## Al5Ru2Ni2Si3 in Fmm2
r2SCAN meta-GGA results
E_f: -0.45 eV atom⁻¹

## CuTaF6 in C2/m
DFT-LDA results
remark: doubtful: it includes the strain energy of another functional's geometry
E_f: -2.94 eV atom⁻¹

## Ge10SiC in Cm
DFT-LDA results
remark: doubtful: it includes the strain energy of another functional's geometry
E_f: 0.23 eV atom⁻¹

## CuCoCa2O4 in Immm, Immm order with 100% unlike pairs
BEEF-vdW results
remark: doubtful: it includes the strain energy of another functional's geometry
E_f: -1.79 eV atom⁻¹

## Bi3In3Cu in Fmm2
DFT-LDA results
remark: doubtful: it includes the strain energy of another functional's geometry
E_f: 0.13 eV atom⁻¹

## Al2InAs2Sb in Cm
PET-OMAD-S (machine-learned potential) results
E_f: -0.25 eV atom⁻¹

## Al4GaY2Si in Amm2
vdW-DF-C09 results
remark: doubtful: it includes the strain energy of another functional's geometry
E_f: -0.50 eV atom⁻¹

## SrAu2B2 in Fddd
DFT-LDA results
remark: doubtful: it includes the strain energy of another functional's geometry
E_f: 0.07 eV atom⁻¹